DFT results

Formula  Space group  Case  Method  Result  measured
SnS<sub>2</sub> (stannic sulfide)  Pa-3, no. 205  -  hybrid DFT (HSE06)  calculated E<sub>g</sub> 0.00 eV  SnS2 (2H): band gap 2.18 eV
ReNi  P4/mmm, no. 123  (101) surface  DFT (r2SCAN)  E<sub>surf</sub> 2.55 J/m²  -
Mn<sub>3</sub>Si (trimanganese silicide)  Pm-3n, no. 223  -  DFT (r2SCAN)  bulk modulus B 81 GPa  -
Ti2MoPb  P4/mmm  -  Ziman's formula (on r2SCAN's electron-phonon coupling, with PBEsol's spin-orbit correction)  relative increase in electron-phonon resistivity with temperature at room temperature in r²SCAN (spin-orbit correction included, if any) 0.374 % per K  -